Calculated properties

fluorine-terminated bixbyite-type Y₂O₃(111) with a F surface density of 3.1 nm⁻², ligand transfer F* + TiCl4 → Cl* + TiFCl3, which hands Cl to a top Y atom (originally bonded to 3 O and 3 F), simulation cell with a 1.94 nm² cross-section parallel to the surface; r²SCAN+rVV10 (remark: the ligand ends on another atom); product-state Cl-Y distance between the atoms intended to bond: 5.90 Å
a-InGaZnO₄ obtained at a quenching rate of 3 K ps⁻¹, Ga atom (bonded to 5 O; 3.75 Å from the defect) at an O vacancy with one H 2.2 Å away (charge -1; as H on metal; the missing O was bonded to 2 Ga and 1 Zn; the metals nearest to the vacant site are Ga at 1.6 Å, Ga at 1.6 Å, Zn at 2.1 Å, Ga at 3.2 Å and Zn at 3.4 Å); r2SCAN meta-GGA (remark: not checked against measurements; a learned potential made the glass; metals trap two of the electrons, and in HSE06 such forms are almost never as stable as charge +1; without the cell's charged background, about 0.2 eV higher per unit of positive charge; with the core hole its sign may differ); Ga 1s XPS binding energy shift (initial-state approximation) referenced to the mean of all Ga sites in the defect-free film: -0.37 eV; change in the atom's initial-state Ga 1s binding energy on introducing the defect: -0.32 eV